First-principles data

Q: What does DFT-PBE give for a sheet of As4P3I3 (+1% biaxial strain in its plane) (remark: doubtful)?
A: The CBM depth below vacuum is 5.0 eV.